Task: estimate the RPBE//rev-vdW-DF2 result for the conversion of Ru(PF3)* to PF3* and Ru* on the oxygen-covered (9.8 atoms/nm²) (0001) face of ruthenium (in-plane cell area 1.02 nm²) (remark: the layer rearranges into a higher form than its reference, and a lower one may exist; the barrier may be too high, as the path starts above the reactants' lowest state; the saddle has no imaginary mode on a rigid slab).
Answer: reverse activation barrier from the separately adsorbed products 1.07 eV

Q: What does RPBE//rev-vdW-DF2 give for CO2* → CO* + O* on Mo(110) precovered with 5.3 C/nm² (in-plane cell area 1.12 nm²) (remark: the surface itself rearranges; the layer rearranges into a lower form than its reference; the layer has a lower arrangement that the search missed)?
A: The reverse activation barrier from the separately adsorbed products is 1.72 eV.

Task: estimate the RPBE//rev-vdW-DF2 result for the surface step BH3* + Cl* → BH2* + HCl* on an Rh(111) slab carrying 4.0 preadsorbed Cl atoms per nm² (in-plane cell area 1.01 nm²) (remark: an adsorbed state may be short-lived; only an estimate, as no saddle converged; the top lies below the separated reactants or products).
Answer: reverse activation barrier from the separately adsorbed products -0.05 eV

Task: estimate the optB88-vdW//rev-vdW-DF2 result for HN(CH3)2* dissociation to N(CH3)2* + H* over Si-precovered, Si-terminated tetragonal MoSi2(112) (14.5 adatoms/nm²) (in-plane cell area 1.24 nm²) (remark: the same calculation in rev-vdW-DF2 missed its lab check on clean surfaces' barriers; the layer is metastable).
Answer: reverse activation barrier from the separately adsorbed products 1.47 eV, energy of the transition state relative to the gas-phase reactant -0.69 eV and energy of the transition state less that on the clean surface, both relative to the gas -0.26 eV

Q: What does rev-vdW-DF2 give for the reaction HI* → H* + I* on Al-terminated θ-CuAl2(001) precovered with 13.7 O per nm² (in-plane cell area 1.46 nm²) (remark: this method missed its lab check on clean surfaces' barriers; the surface itself rearranges; the layer rearranges into a lower form than its reference; the layer has a lower arrangement that the search missed; the barrier may be far too high, as the path may not begin at the reactant's lowest pose; the saddle has no imaginary mode on a rigid slab; counts from the reactant's rearranged layer; the top may be too high, as its layer is in a higher form than the reactant's; may include a further rebuilding of the surface; the saddle is mainly another motion than the bond's breaking)?
A: The reverse activation barrier from the separately adsorbed products is 3.44 eV.

Task: estimate the rev-vdW-DF2 result for the decomposition of surface-bound O3 to surface-bound O2 and O on Ir(111) already carrying 9.7 O adatoms per nm² (in-plane cell area 1.03 nm²) (remark: this method missed its lab check on clean surfaces' barriers; the layer rearranges into a higher form than its reference, and a lower one may exist; the search may have missed a lower arrangement of the layer; the barrier may be too low, as DFT didn't follow the whole path).
Answer: reverse activation barrier from the separately adsorbed products 1.08 eV and energy of the transition state relative to the gas-phase reactant -1.57 eV

Q: What does RPBE//rev-vdW-DF2 give for the reaction Si2H6* → SiH3SiH2* + H* on Si-terminated C54-TiSi2(111) precovered with 10.3 Cl per nm² (1.36 nm² cell) (remark: the surface itself rearranges; the layer rearranges into a lower form than its reference; an adsorbed state may be short-lived; the layer rearranges into a higher form than its reference, and a lower one may exist; the layer has a lower arrangement that the search missed; the barrier may be too high, as the path starts above the reactants' lowest state; counts from the reactant's rearranged layer; the top may be too high, as its layer is in a higher form than the reactant's; may include a further rebuilding of the surface)?
A: The reverse activation barrier from the separately adsorbed products is 1.91 eV.

Q: What does RPBE//rev-vdW-DF2 give for bond cleavage in Si3H8* yielding SiH3SiHSiH3* and H* on the Ni/Si-terminated (111) facet of NiSi decorated with Si adatoms at 2.6 nm⁻² (in-plane cell area 1.16 nm²)?
A: The reverse activation barrier from the separately adsorbed products is 1.35 eV and the energy of the transition state relative to the gas-phase reactant is 0.85 eV.

Task: estimate the rev-vdW-DF2 result for the reaction Al(CH3)* → Al* + CH3* on Al/Sc-terminated Al3Sc(111) precovered with 9.5 C per nm² (in-plane cell area 1.16 nm²) (remark: this method missed its lab check on clean surfaces' barriers; the surface itself rearranges; the layer rearranges into a lower form than its reference; an adsorbed state may be short-lived; the layer has a lower arrangement that the search missed; the barrier may be far too high, as the path may not begin at the reactant's lowest pose; may include a further rebuilding of the surface; the products may have a lower form, or attract; the top lies below the separated reactants or products).
Answer: reverse activation barrier from the separately adsorbed products -0.38 eV